Be on top of AlN(000-1)
functional: r²SCAN with HSE06 band edges
remark: this method failed its lab check
electron barrier height: 2.03 eV
hole barrier height: 3.58 eV

Au(001) on YAlO3(001) (orthorhombic perovskite structure)
functional: r²SCAN+rVV10 with HSE06 band edges
electron barrier height: 3.96 eV

Ti(0001) on SiC(11−20) (4H structure)
functional: r²SCAN+rVV10 with HSE06 band edges
electron barrier height: 1.29 eV
experimental value: Ti on SiC (4H): Schottky barrier for electrons 1.27 eV

NiSi2 on top of Si(111), with interfacial F
functional: r²SCAN with HSE06 band edges
remark: this method failed its lab check
electron barrier height: 0.55 eV
hole barrier height: 0.57 eV